Simulation summary

TeAsBr (P3m1) | CAM-B3LYP (remark: doubtful: it includes the strain energy of another functional's geometry) | energy relative to the C2/m phase 142.6 meV/atom